DFT results

4H-SiC(0001), with one OH on each top Si atom, Cl atom (in Cl3Hf; bonded to Hf; one of 3 alike) of the adsorbed product of the step O-H* + HfCl4 → O-HfCl3* + HCl, coverage 1.02 per nm² by r²SCAN+rVV10 (remark: an idealized termination; the product may have lower forms) → Cl–Hf bond length 2.33 angstrom, Δz above the uppermost heavy atom of the adsorbate-free surface 2.8 angstrom
pseudomorphic Co/V(110) by r²SCAN+rVV10 (remark: this method missed its lab check on wetting; the slab's magnetism may be an artefact; the reference is hcp Co, though this method puts fcc lower) → formation energy per atom of monolayer 2 relative to the unstrained bulk metal 0.09 eV, formation energy per atom of monolayer 3 relative to the unstrained bulk metal 0.07 eV
one Ir adatom on the Ru(0001) surface biaxially compressed by 3% by transition-state theory on RPBE with r²SCAN+rVV10's prefactor (remark: not checked against measurements) → hop frequency per pathway in the easiest direction at 25 °C 1.4e+06 s⁻¹, hop frequency per pathway in the easiest direction at 100 °C 2.4e+07 s⁻¹, hop frequency per pathway in the easiest direction at 250 °C 6.6e+08 s⁻¹, hop frequency per pathway in the easiest direction at 400 °C 4.1e+09 s⁻¹
cubic boron monoarsenide, C interstitial, q = +1, 1 unpaired spin, defect density 1e20 cm⁻³, without phonon-carrier scattering by HSE06 (partly with r²SCAN force constants) + T-matrix and Boltzmann transport (remark: the same calculation in r2SCAN missed its lab check on dopants that give free carriers; leaves out scattering by the defect's spin or reorientation; from a small supercell, whose images affect the defect strongly) → thermal conductivity (lattice part, 200 K) 212 W/mK, thermal conductivity (lattice part, 400 K) 140 W/mK, thermal conductivity (lattice part, 600 K) 113 W/mK
LaF3(0001), reaction La* + 3 F* + 3 Sn(acac)2(g) → La vacancy + La(acac)3(g) + 3 SnF(acac)(g) at a top La atom (originally bonded to 9 F), 1.33 nm² cell by ωB97M-V//r²SCAN+rVV10 (remark: r2SCAN+rVV10 missed its lab check on which materials etch) → ΔE_rxn per atom removed (overall reaction) 5.08 eV
InGaZnO4 in a low-density amorphous state at 5.53 g/cm³, O atom (neighbours Ga at 1.81 Å (which has 4 O), Zn at 1.92 Å (4 O), In at 2.17 Å (4 O); 3.32 Å from the defect) at an O vacancy (charge 0; the missing O was bonded to 2 In and 1 Ga; nearest metals In at 1.5 Å, Ga at 1.7 Å, In at 2.5 Å, Zn at 3.2 Å and In at 3.5 Å), broadening of 1 eV, energy axis shifted so the ZnO peak matches experiment by LAK with a full core hole on r²SCAN geometries (remark: such values missed their lab check; a learned potential made the glass) → oxygen K-edge XAS onset (0.25 Mb cross-section threshold) 532.06 eV, normalized first moment of the O K-edge XAS spectrum over 528–548 eV 538.79 eV, O K-edge XAS peak position (1st of 3 peaks) 533.3 eV, O K-edge absorption peak energy (2nd of 3 peaks) 538.5 eV, O K-edge photoabsorption peak location (no. 3 of 3) 543.0 eV
wurtzite Al0.67Sc0.33N with B on 8.33% of the cation sites, (0001) film at -3% biaxial strain, one quasi-random Al28Sc16B4N48 cell, uniform polarization reversal through the layered hexagonal structure by r²SCAN+rVV10 (remark: not checked against measurements) → polarisation switching barrier 344.9 meV per formula unit, energy difference between the reversed and initial states at fixed dopant positions 16.8 meV per formula unit
dissociative ionization of gas-phase MoOF by electron impact to give MoO⁺ + F + 2e⁻ by ωB97M-V//ωB97X-D3(BJ) (remark: not checked against measurements; a ground state's spin is unsure) → thermodynamic threshold energy at 0 K 13.55 eV